DFT results

Task: estimate the GGA-PBEsol result for Fe2PdB2 (P4/mbm).
Answer: net moment 0.72 μB per atom

Q: What does PBEsol+SOC give for cubic cobaltous oxide (Fm-3m, no. 225) (under biaxial strain of +1.6% in the (110) plane) (remark: not the ground state)?
A: The net moment is 1.32 μB per atom.

Q: What does DFT-LDA give for PtNO2F6 (Cmmm, no. 65) (-1.6% strain applied along the [010] axis)?
A: The net moment is 0.10 μB per atom.

Q: What does HSE06 hybrid DFT give for neptunium(III) chloride (NpCl3) (P63/m, no. 176) (+1.5% [0001] uniaxial strain, lateral dimensions fixed)?
A: The net moment is 1.00 μB per atom.